Calculated properties

## RbKNaSb (P-6m2)
PBEsol results
calculated smallest direct gap: 0.375 eV

## Hf6SnSi (Pm-3), constrained to the Hf6WSi lattice
r2SCAN results
bulk modulus: 134 GPa

## CdSn5O6, atomically thin sheet, in-plane strain: -0.8%, biaxial
PBEsol results
remark: doubtful
electron affinity: 3.32 eV

## LiNb13O33 (C2/m)
HISS results
mean electron effective mass: 0.86 m_e

## Ga2AlAs3 (Cmc21)
GFN1-xTB (tight binding) results
volume: 23.2 Å³/atom

## Ru2CoAl (P4/mmm)
PBEsol results
density of states within about 0.2 eV of the Fermi level: 1.264 states/eV per atom
mean Fermi velocity: 2.489 10⁵ m/s
spin polarisation near the Fermi level: -44.67 %
shear modulus (Hill average): 112.0 GPa
Young's modulus (Hill average): 292.0 GPa
elastic constant C11: 424.5 GPa

## BaRuN3 (Cmcm), constrained to the CaRuN3 lattice
r2SCAN results
density of states within about 0.2 eV of the Fermi level: 0.326 states/eV per atom

## Ni9ZnSb2 (I4/mmm), I4/mmm-type order, 67% pairs of dissimilar atoms
r²SCAN+rVV10 results
density of states within about 0.4 eV of the Fermi level: 0.822 states/eV per atom

## Ti2CrIr2CuGa2 (P-4m2), +1.5% uniaxial strain along [100]
PBEsol results
density of states within about 0.2 eV of the Fermi level: 0.517 states/eV per atom
spin polarisation near the Fermi level: -41.40 %
largest spin moment on one atom: 1.352 μB
energy relative to the unstrained cell: 1.832 meV/atom
uniaxial stress, positive in tension: 3.134 GPa

## zirconium dodecaboride (ZrB12) (Fm-3m), under biaxial strain of +2.4% in the (111) plane
r2SCAN results
lowest optical phonon at the zone centre (negative if imaginary): 170.2 cm⁻¹

## LaSc3O6 (Imm2), under biaxial strain of -0.5% in the (010) plane
AM05 results
calculated band gap: 3.54 eV

## Rb3CrTe4 (I-43m), under biaxial strain of -0.5% in the (001) plane
MACE-MPA-0 (machine-learned potential) results
volume: 43.6 Å³/atom

## Y2MnZrS6 (R3), under biaxial strain of +1.6% in the (10-10) plane
PBEsol results
net magnetic moment: 0.50 μB/atom

## GeSi4C2 (R3m)
r2SCAN results
volume: 14.4 Å³/atom

## hexaiododisilane (SiI3) (R-3)
revPBE0 results
calculated smallest direct gap: 4.813 eV

## Mn3Zn (R-3m)
PBEsol+DMFT results
largest lasting moment of a d shell in the paramagnet: 0.871 μB
largest instantaneous moment of a d shell: 2.234 μB
mass enhancement of the quasiparticles: 1.970